DFT results

The band of the Si-O stretch of OH bonded to Si (the higher in wavenumber of 2 such; one mode per cell) at the reacting site before the step O-H* + HfCl4 → O-HfCl3* + HCl on OH-terminated Si(111) (one OH per surface Si atom) (1.2 nm² cell) was studied in r²SCAN+rVV10 (remark: an idealized termination), where its mean length of the stretching bonds equals 1.672 Å and its Cartesian force constant between the bond's two atoms (along the bond) equals 22.7 eV/Å².

Within HSE06, molybdenum substituting for aluminum near the interface of amorphous Al2O3 on amorphous InGa3Zn2O8 (0.0 Å into the amorphous InGa3Zn2O8 from interface 1, at a site bonded to 5 O) (remark: one site in one model; shallow levels aren't counted) is found to have a stable charge with the Fermi level at the VBM of amorphous InGa3Zn2O8 of 3 e and a stable charge with the Fermi level at the CBM of amorphous InGa3Zn2O8 of 1 e.